{"compound": "wurtzite GaN with Sc on 16.7% of the cation sites", "system": "(0001) film at +3% biaxial strain, one quasi-random Ga40Sc8N48 cell", "method": "DFT (LDA)", "remark": "not checked against measurements", "electromechanical coupling factor kt² [%]": 11.9}